[hybrid DFT (HSE06)] substitutional N on the O site in amorphous Ga-Zn-O (Ga:Zn = 1:5), at an O site originally bonded to Ga at 1.84 Å, Zn at 1.96 Å, Zn at 2.06 Å, Zn at 2.15 Å, Fermi level at the conduction band minimum, against ½N2 and ½O2 (remark: a learned potential made the glass; not checked against measurements, and a related check on crystals missed; one site in one model): formation energy (charge +1) = 6.16 eV, formation energy (charge -1) = 3.25 eV
[PBEsol on HSE06 geometries] 4H-silicon carbide, oxygen-on-carbon substitution neighboring a carbon monovacancy, 4H polytype, charge +1, spin 1/2, on the hexagonal site of C and the quasi-cubic site of C, about Cs symmetry, nucleus: Si with 3 C at 1.87 to 1.91 Å and 1 Si at 2.62 Å, with the most spin, mean of 2 alike (remark: the isotropic part lacks core polarization): isotropic ²⁹Si hyperfine coupling a = -194 MHz, axial ²⁹Si hyperfine coupling b (A∥ = a + 2b) = -26.0 MHz
[scalar-relativistic r²SCAN] an isolated pair of neutral C and Ag atoms, lowest electronic state found, classical scattering by the repulsive part of the potential, Ag striking C at rest, by laboratory energy (remark: not checked against measurements): nuclear stopping cross section (at 998 eV) = 441 eV Å², nuclear stopping cross section (at 2994 eV) = 792 eV Å², nuclear stopping cross section (at 9981 eV) = 1300 eV Å², nuclear stopping cross section (at 29942 eV) = 1700 eV Å²
[transition-state theory on r²SCAN+rVV10] hydroxylated monoclinic ZrO2(-111) with 4.5 bridging OH nm⁻², reaction O-H* + MoCl5 → O-MoCl4* + HCl at a full inhibitor layer of acetic acid (bound by AcOH + OH* → C2H3O2* + H2O; 4.5 per nm²), less one molecule per cell,, 1.33 nm² cell, gas at 10 Pa (remark: not checked against measurements; an unconfirmed saddle; with estimated vibrations): Arrhenius activation energy of the reaction from the adsorbed state (400 °C) = 0.55 eV, log10 of the prefactor of the reaction from the adsorbed state in s⁻¹ (400 °C) = 13.6, log10 of the rate constant of the reaction from the adsorbed state in s⁻¹ (400 °C) = 9.5, log10 of the reverse rate constant in s⁻¹ (400 °C) = 5.8, log10 of the reaction probability per collision (400 °C) = -1.8
[PBEsol on HSE06 geometries] IGZO [P2/m], platinum-on-gallium substitution, Ga and Zn ordered in rows, charge 0, spin 1/2, about Cs symmetry, nucleus: Ga with 5 O at 1.88 to 2.14 Å, 5.46 Å from the atom with the most spin: quadrupole coupling eQVzz/h of ⁶⁹Ga = 6.07 MHz, net spin on the atom (in its Voronoi cell) = 0.002 electrons
[r²SCAN+rVV10] fluorinated monoclinic HfO2(001), with 7.6 bridging F per nm², etch step *HfF2 + HF(g) → *HfF2-F + H (on 1 O) (HF splitting its H-F bond), 1.06 nm² cell (remark: not checked against measurements; no saddle was found; the surface is metastable, as it has a lower form): activation barrier (from the start of the path) = 0.00 eV
[DD-PBE0 on HSE06 geometries] corundum (alumina), carbon-on-aluminum substitution neighboring a native oxygen interstitial, charge 0, spin 1/2, about C1 symmetry, nucleus: Al with 6 O at 1.80 to 2.02 Å, 1.86 Å from the atom with the most spin (remark: this charge is never the stable one): net spin on the atom (in its Voronoi cell) = -0.004 electrons
[DFT (r2SCAN)] germanium-doped Hf0.25Zr0.75O2, monoclinic P21/c polymorph, 6.25% cation-site doping, stress-free, one quasi-random Zr23Hf7Ge2O64 cell (remark: not checked against measurements): shortest edge of the pseudocubic cell = 5.130 Å, middle edge of the pseudocubic cell = 5.152 Å, longest edge of the pseudocubic cell = 5.358 Å
[rev-vdW-DF2] cyclo[CH(SiCl)CHCHCHCH]* → cyclo[CH(Si)CHCHCHCH]* + Cl* on Ni/Si-terminated NiSi(111) (remark: not checked against measurements): reaction energy (each species adsorbed separately) = -0.59 eV
[PBE0-D3(BJ)//ωB97X-D3(BJ)] the gas-phase dissociative electron attachment e⁻ + SeOCl → SeCl⁻ + O (remark: not checked against measurements): thermochemical threshold energy at 0 K = 1.61 eV
[ωB97M-V//ωB97X-D3(BJ)] gas-phase dissociation W(CO)4(SMe2) → W(CO)4 + Me2S (remark: not checked against measurements): bond dissociation energy at 0 K = 1.68 eV
[ωB97X-D3(BJ)] gaseous SnMe2I⁺, singlet, cation of: iododimethyltin: Hirshfeld charge on the Sn atom = 0.76 e, Hirshfeld charge on each methyl ligand = 0.07 e, Hirshfeld charge on the I atom = 0.10 e
[DFT (r2SCAN)] asymmetric 81° grain boundary (5 -2 2)/(-9 5 -6) in L10 TiAl (remark: without spin, though a magnetic state lies lower): radius of the largest interstitial hole, to the nearest nucleus = 2.32 Å
[r²SCAN + T-matrix and Boltzmann transport] zinc blende Ge0.5Si0.5, boron interstitial, ordered model, charge +1, no free-carrier scattering, 1e20 defects/cm³ (remark: this method missed its lab check on dopants that give free carriers; the real, disordered material conducts heat much less well): mean phonon-defect scattering rate (0.5 THz) = 0.0014 ns⁻¹, mean phonon-defect scattering rate (1 THz) = 0.032 ns⁻¹, mean phonon-defect scattering rate (1.5 THz) = 0.25 ns⁻¹, mean phonon-defect scattering rate (2 THz) = 1.5 ns⁻¹, mean phonon-defect scattering rate (3 THz) = 38 ns⁻¹, mean phonon-defect scattering rate (4 THz) = 87 ns⁻¹
[DFT (r2SCAN)] threefold-coordinated Ge site (two Ge neighbors, one O neighbor) with F added to its dangling bond near the HfO2/Ge(001) boundary, 0.3 Å into the Ge from interface 2, the lower (001) face of Ge against HfO2 (remark: one site in one model; the site was built around H, so may be tight; a lower structure may be missing; not checked against measurements): binding energy (positive if bound) relative to a free F atom (charge 0 before and after) = 4.52 eV, binding energy (positive if bound) relative to a free F atom (Fermi level at the VBM of Ge) = 4.37 eV, binding energy (positive if bound) relative to a free F atom (Fermi level at mid-gap of Ge) = 4.24 eV, binding energy (positive if bound) relative to a free F atom (Fermi level at the CBM of Ge) = 4.11 eV
[RPBE on rescaled rev-vdW-DF2 geometries] Ge in place of one Si atom in the top plane of the Si/Ti-terminated C54-TiSi2(131) surface, axes a < b < c (remark: the same calculation in rev-vdW-DF2 missed its lab check on pure metals): substitution energy (Ge taken from solid Ge, Si returned to solid Si) = -0.13 eV, segregation energy (from the like site 4.6 Å deep, negative if this site is favored) = -0.46 eV
[HSE06 on r²SCAN geometries] a-InGaZnO (In:Ga:Zn = 1:1:2), In atom (neighbours O at 2.09, 2.11, 2.16, 2.20 and 2.21 Å; nearest metal In at 3.03 Å; 6.34 Å from the defect) at an O vacancy holding one H (charge 0; as H on metal; the missing O was bonded to 2 Ga and 1 Zn; nearest metals In at 1.9 Å, Zn at 2.2 Å, Ga at 2.7 Å, In at 3.0 Å and Ga at 3.1 Å) (remark: not checked against measurements; a learned potential made the glass; it may ionize in a larger cell; this method's Ga and In couplings were 30 to 70% too small in two measured radicals; the isotropic part lacks core polarization; this form is never the stable one in HSE06): isotropic ¹¹⁵In hyperfine coupling = 36.7 MHz, principal ¹¹⁵In hyperfine value (smallest in size) = 36.3 MHz, principal ¹¹⁵In hyperfine value (middle in size) = 36.3 MHz, principal ¹¹⁵In hyperfine value (largest in size) = 37.5 MHz
[hybrid DFT (HSE06)] indium-doped wurtzite Al0.75Sc0.25N (4.17% of cation sites), stress-free, one quasi-random Al34Sc12In2N48 cell, single domain (remark: not checked against measurements): elastic constant C11 = 326 GPa, elastic constant C12 = 145 GPa, elastic constant C13 = 127 GPa, elastic constant C33 = 252 GPa, elastic constant C44 = 103 GPa
[ωB97M-V//r²SCAN+rVV10] atomic O adsorbed on α-cristobalite SiO2(101) with 4.9 F per nm², coverage 0.61 per nm² (remark: not checked against measurements; a bond of the surface opens): adsorption energy (negative if bound) = -0.96 eV, adsorption energy (against half a free O2 molecule) = 1.71 eV
[DFT (r2SCAN)] ordered Ge0.25Si0.75 [P-4m2], antimony-on-germanium substitution, an ordered alloy (remark: may be far off, from a poor partition): Bader charge of the Sb atom (defect charge +1) = -0.38 e
[PBE0-D3(BJ)//ωB97X-D3(BJ)] gas-phase dissociation GeEt2Cl2 → GeEt2Cl + Cl (remark: not checked against measurements): bond dissociation energy at 0 K = 4.26 eV
[r²SCAN on HSE06 geometries] α-quartz germanium dioxide [P3_121], hydrogen interstitial, charge 0, spin 1/2, about C1 symmetry, nucleus: Ge with 3 O at 1.78 to 1.82 Å, with the most spin (remark: this charge is never the stable one; the isotropic part lacks core polarization): isotropic ⁷³Ge hyperfine coupling a = -770 MHz, axial ⁷³Ge hyperfine coupling b (A∥ = a + 2b) = -15.2 MHz
[unimolecular rate theory on CCSD(T)//PBE0-D3(BJ)] gaseous RuCp2, 10 Pa in 100 Pa of N2 (remark: the same calculation in ωB97M-V missed its lab check on main-group rates): log10 of an upper bound on the total one-step unimolecular decomposition rate in s⁻¹ (100 °C) = -49.0, log10 of an upper bound on the total one-step unimolecular decomposition rate in s⁻¹ (200 °C) = -34.8, log10 of an upper bound on the total one-step unimolecular decomposition rate in s⁻¹ (300 °C) = -25.5, log10 of an upper bound on the total one-step unimolecular decomposition rate in s⁻¹ (400 °C) = -19.0
[PBEsol on r²SCAN geometries] Si(100)-(2×1), with one H on each dimer atom, then modified (H replaced by Cl: 0.8 per nm²), recoil ejection of Cl from the surface, kick along the outward normal to the Cl atom, which has 1 Cl-Si bond to the surface and is outermost, 1.18 nm² cell at 0 K (remark: the same calculation in r2SCAN missed its lab check on differences between elements' cohesive energies): frozen-atom removal energy (to take neutral Cl far away with every atom frozen) = 4.41 eV
[rev-vdW-DF2] CHC(O)NC(ads) → CNCO(ads) + CH(ads) on Ru(10-15): C-C distance in the transition state (breaking bond) = 1.83 Å, magnitude of the transition state's imaginary frequency (rigid slab) = 414 cm-1, net Bader charge on the adsorbate in the transition state = -1.43 e, zero-point correction to the forward barrier = -0.04 eV
[hybrid DFT (HSE06)] an O dangling bond (backed by one Si) with added H near the interface of SiO2 on Si(001) (model 4), 3.1 Å into the amorphous SiO2 from interface 2 (remark: one site in one model): net spin moment (charge state 0) = 0.00 μB
[DD-RSH-CAM] zinc blende cadmium sulfide, chromium-on-cadmium substitution (remark: less sure for a partly filled d or f shell; this method missed its lab check): transition level above valence band (+1/0) = 0.80 eV, transition level below conduction band (+1/0) = 1.88 eV [measured: CdS (P63mc): defect level above the valence band = 1.47 eV (for Cr, donor (0/+), substitutional on cation site)]
[r²SCAN + SOC] CsCl-type LiAg, r2SCAN structure: product ρλ of resistivity and mean free path (constant mean free path) = 9.87 ×10⁻¹⁶ Ω m²
[HSE06 (partly with r²SCAN force constants) + T-matrix and Boltzmann transport] wurtzite aluminum nitride [P6_3mc], sodium-on-aluminum substitution, charge -2, no free-carrier scattering, 1e20 defects/cm³ (remark: the same calculation in r2SCAN missed its lab check on dopants that give free carriers; the defect's scattering is probably a little low): mean phonon-defect scattering rate from the force-constant change alone (2 THz) = 0.53 ns⁻¹, mean phonon-defect scattering rate from the force-constant change alone (3 THz) = 3.1 ns⁻¹, mean phonon-defect scattering rate from the force-constant change alone (4 THz) = 16 ns⁻¹, mean phonon-defect scattering rate from the force-constant change alone (6 THz) = 190 ns⁻¹, mean phonon-defect scattering rate from the force-constant change alone (8 THz) = 120 ns⁻¹, mean phonon-defect scattering rate from the force-constant change alone (12 THz) = 120 ns⁻¹
[DFT (r2SCAN)] Cu [Fm-3m], Ru on Cu's site (remark: the same calculation in PBEsol missed its lab check): relaxation volume = 3.1 Å³, slope of the formation energy with tensile biaxial strain in the (111) plane = -40 meV/%, slope of the formation energy with tensile strain under uniaxial stress along [100] = -5 meV/%
[r²SCAN-D4//ωB97X-D3(BJ)] gaseous Mo(C6H6)(CO)2, name: (benzene)dicarbonylmolybdenum (remark: not checked against measurements): vertical ionization energy = 7.14 eV, adiabatic ionization energy = 6.97 eV, vertical electron affinity = 1.09 eV, adiabatic electron affinity = 1.37 eV, anion vertical detachment energy = 1.51 eV
[scalar-relativistic r²SCAN] two-atom system of uncharged Ni and Kr in free space, lowest electronic state found: energy of the next electron configuration found above the lowest (2 Å apart) = 0.08 eV, energy of the next electron configuration found above the lowest (2.2 Å apart) = 0.16 eV, energy of the next electron configuration found above the lowest (2.4 Å apart) = 0.17 eV, energy of the next electron configuration found above the lowest (2.6 Å apart) = 0.14 eV, energy of the next electron configuration found above the lowest (2.8 Å apart) = 0.10 eV